{"compound": "Q³ α-cristobalite SiO₂(101) surface (4.9 SiOH nm⁻²)", "system": "band of the bend of OH bonded to Si (mixed with the motion of the slab's own bonds; the higher in wavenumber of 2 such; one mode per cell) at the reacting site before the step O-H* + SiH3(NiPr2) → O-SiH3* + HNiPr2, cell area 1.6 nm²", "method": "GGA-PBEsol", "remark": "not checked against measurements; rough, from few k-points", "infrared intensity (per cell, summed over both in-plane directions) [km/mol]": 100}
{"compound": "H/Si(001)-(2×1) (fully covered apart from the reacting sites)", "system": "band of the Ge-Si stretch of SiH3 bonded to Ge (2 modes per cell) at the reacting site after the step Si2H6(g) → SiH3* + SiH3* (at neighbouring atoms of two dimers in one row (bare Ge and bare Ge)), cell area 2.4 nm²", "method": "GGA-PBEsol", "remark": "not checked against measurements; the product may have lower forms; rough, from few k-points", "infrared intensity (per cell, summed over both in-plane directions) [km/mol]": 1.1}